Computed values

With DFT (PBEsol), we obtain for a neutral O vacancy in CsRb2IrO4 in I-4m2 (32-atom cell, from the pure elements) (remark: doubtful) a formation energy of 2.01 eV. With DFT (PBEsol), we obtain for a neutral Li interstitial in BaVAsO6 in P312 (27-atom cell, from the pure elements) a formation energy of -2.27 eV. Calculations on a neutral Ag-on-S antisite defect (AgS) in AgS2 in Pa-3 (24-atom supercell, S-rich conditions) with r2SCAN meta-GGA yield a formation energy of 1.42 eV. With DFT-LDA, we obtain for a neutral Ag vacancy (VAg) in Ag2Au9Pd in P4/mmm (24-atom simulation cell, with respect to the elemental phases) (remark: doubtful: it includes the strain energy of another functional's geometry) a formation energy of 1.67 eV.